Simulation summary

Cu₂HgIn₂Se₅ (space group Cm, no. 8) was studied in PET-OMAD-S (machine-learned potential), where its VRH shear modulus G equals 18.25 GPa, its E_VRH equals 49.49 GPa, its ω_max(Γ) of the simulation cell equals 218.0 cm⁻¹, its ν (Hill average) equals 0.356, its longitudinal wave speed cL in a polycrystal equals 3.590 km/s and its polycrystalline shear wave velocity equals 1.697 km/s.